First-principles data

r2SCAN+rVV10 run on CdPb3S4 (No. 166) finished: theoretical density = 7.29 g cm⁻³, energy relative to competing phases = 25 meV atom⁻¹, cohesive energy per atom = 3.54 eV atom⁻¹
revTPSS run on ReYN2 (No. 62) finished: mean atomic volume = 11.7 Å³/atom
r2SCAN+rVV10 run on TiHgTeO6 (No. 149) finished: theoretical density = 6.94 g cm⁻³, energy relative to competing phases = 7 meV atom⁻¹, cohesive energy per atom = 4.52 eV atom⁻¹
r2SCANh run on AlCuBaNa2Si3 (No. 31) finished: calculated lowest direct bandgap = 0.82 eV, calculated band gap with SOC = 0.77 eV, theoretical density = 3.08 g cm⁻³, energy relative to competing phases = 75 meV atom⁻¹